{"formula": "ZrTa2Ge6", "sg": "C222", "xc": "TPSS", "remark": "doubtful: it includes the strain energy of another functional's geometry", "ΔH_mix relative to ZrGe₂ (P6222) and TaGe₂ (P6222) [meV/atom]": -13.91}
{"formula": "orthorhombic Ge₆TaZr₂", "sg": "C222", "xc": "WC", "remark": "doubtful: it includes the strain energy of another functional's geometry", "ΔH_mix relative to ZrGe₂ (P6222) and TaGe₂ (P6222) [meV/atom]": -11.58}